Simulation summary

r2SCAN+rVV10 run on hydrogenated amorphous silicon carbonitride (a-SiCN:H, 21 at.% H, Si46N32C26H28 cell), reaction Si-H + HF → Si-F + H2 of one molecule with one Si-H bond, at one 1.49 Å bond picked as typical, with the attacked Si bonded to H at 1.49, N at 1.81, C at 1.94 and C at 2.13 Å, and the leaving H to 1 Si, in the product (remark: the glass is a bond-switching model) finished: distance of the molecule's fluorine atom from the attacked silicon atom = 1.64 Å
r2SCAN+rVV10 run on amorphous hydrogenated silicon nitride (SiN:H) with 20 atomic percent hydrogen (simulation cell Si44N62H26), reaction Si-H + HF → Si-F + H2 of one molecule with one Si-H bond, at one 1.48 Å bond picked for a low transition state, with the attacked Si bonded to H at 1.48, N at 1.69, N at 1.72 and N at 1.78 Å, and the leaving H to 1 Si, in the product (remark: the glass is a bond-switching model) finished: distance of the molecule's fluorine atom from the attacked silicon atom = 1.62 Å
r2SCAN+rVV10 run on hydrogenated amorphous SiC with 42 atomic percent hydrogen (simulated as Si40C44H60), reaction Si-CH3 + HF → Si-F + CH4 of one molecule with one Si-CH3 bond, at one 1.88 Å bond picked as typical, with the attacked Si bonded to 1 H and 3 C, and the leaving C to 3 H and 1 Si at angles of 109°, 111° and 115° to the bond, in the product (remark: the glass is a bond-switching model) finished: distance of the molecule's fluorine atom from the attacked silicon atom = 1.63 Å
r2SCAN+rVV10 run on amorphous SiO2 (OH/Si = 1/6, modeled as Si36O75H6), reaction Si-OH + HF → Si-F + H2O of one molecule with one Si-OH bond, at one 1.62 Å bond picked for a low transition state, with the attacked Si bonded to 4 O, and the leaving O to 1 H and 1 Si at an angle of 122° to the bond, in the product (remark: the glass is a bond-switching model) finished: distance of the molecule's fluorine atom from the attacked silicon atom = 1.59 Å